Calculated properties

formula; symmetry; theory; remark; E_form [eV per atom]
ordered BeS0.5Se0.5; I-42d, No. 122; vdW-DF3-opt1; doubtful: it includes the strain energy of another functional's geometry; -1.06
YGa4AlAs6; P3m1, No. 156; MACE-MPA-0 (machine-learned potential); -; -0.44
In3YSb2Te6; Cm, No. 8; DFT (PBEsol); -; -0.39
ScPt2In; P4/mmm, No. 123; PET-OMAD-S (machine-learned potential); -; -0.88
CsGaGeSeS3; P1; r2SCAN+D3(BJ)-ATM; doubtful: it includes the strain energy of another functional's geometry; -0.83
LuAuF6; R-3, No. 148; WC; doubtful: it relaxed to a cell whose proportions differ from the given one's by over 8%; -2.32
Hf3Zr2TiAu3Cu3; Cmm2, No. 35; vdW-DF-cx; doubtful: it includes the strain energy of another functional's geometry; -0.35
Zr4NiCu; Cmmm, No. 65; r2SCAN meta-GGA; -; -0.18
ordered Mg0.5Zn0.5ZrRh; Imma, No. 74; DFT (PBEsol); -; -0.51
ordered Ag2S0.5Se0.5; P4mm, No. 99; MACE-MPA-0 (machine-learned potential); -; -0.08
YLu3C2F4; Cm, No. 8; DFT (PBEsol); -; -2.40
BaAg2Al; R-3m, No. 166; AM05; -; -0.22
MoRhP; P-62m; MACE-MPA-0 (machine-learned potential); -; -0.56
Ca4CdCuO6; C2/m, No. 12; r2SCAN meta-GGA; -; -2.35
NbMo3S8; R3m; rev-vdW-DF2; doubtful: it includes the strain energy of another functional's geometry; -1.10
RbKAgTiOF5; Imm2, No. 44; DFT (PBEsol); -; -2.68